Calculated properties

Ba4SnSiS8 [Pm]; MACE-MPA-0 (machine-learned potential); energy of formation: -1.52 eV/atom
BaCa2S8Sr [No. 3]; DFT (PBEsol); longitudinal speed of sound in a polycrystal: 4.623 km/s; transverse speed of sound in a polycrystal: 2.332 km/s; elastic Debye temperature: 267.8 K
Al2SSeTe [No. 8]; mTASK; hole mass (harmonic mean over directions): 0.783 m_e
GeHf4Si3 [No. 25]; r2SCAN meta-GGA; density of states within about 0.2 eV of the Fermi level: 0.327 states/eV per atom
magnesium molybdate (MgMoO4) [No. 141]; rVV10; hole mass (harmonic mean over directions): 3.455 m_e; energy relative to the Cmcm structure: 69.13 meV/atom
La6OSTe4 [No. 12], 2 GPa; r2SCAN meta-GGA; lowest optical phonon at the zone centre (negative if imaginary): 52.33 cm⁻¹
Hf3Se5SnTe3 [No. 156]; rVV10; lowest optical phonon at the zone centre (negative if imaginary): 11.97 cm⁻¹
AgNaSe [No. 216]; B3PW91; volume: 23.5 Å³/atom
CaLa2Ga3 [P4/mmm], +1.2% uniaxial strain along [001]; DFT (PBEsol); volume: 24.9 Å³/atom
O2VW [No. 166]; HSE06 hybrid DFT; volume: 10.4 Å³/atom
Bi2PbS4 [No. 166]; r2SCAN+rVV10; calculated band gap: 1.06 eV
Pd4Se [No. 114], ε_biax = -1% in the (001) plane; r2SCAN meta-GGA; strain normal to the (001) plane: 1.512 %
CdTiN2 [R-3m], on the lattice of CdHfN2; HSE06 hybrid DFT; calculated smallest direct gap: 2.044 eV
WSiO4 [I41md]; MACE-MPA-0 (machine-learned potential); elastic constant C44: 82.73 GPa; Poisson's ratio (Hill average): 0.340; longitudinal speed of sound in a polycrystal: 6.441 km/s; transverse speed of sound in a polycrystal: 3.174 km/s; elastic Debye temperature: 489.8 K
Al2AsCuS2 [No. 119]; r2SCAN+D3(BJ)+SOC; mean electron mass: 0.34 m_e
CuPtSn8 [No. 21]; PET-MAD-S 1.6 (machine-learned potential); elastic Debye temperature: 179.5 K